Simulation summary

At the transition-state theory on optB88-vdW//r2SCAN+rVV10 level, the reaction MoOCl4 → MoCl4* + O* at a full inhibitor layer of butanethiol (bound by BuSH → C4H9S* + ½ H2; 5.9 per nm²) on bare Mo(110) (1.54 nm² cell, gas at 10 Pa) (remark: not checked against measurements; each molecule is taken to wait as the bound ion; from a constrained structure, not a true saddle; the inhibitors move aside, over an unknown barrier; the top may be a constrained point on the way into the layer; with estimated vibrations) shows a log10 of the back-reaction rate constant in s⁻¹ at 400 °C of 4.5.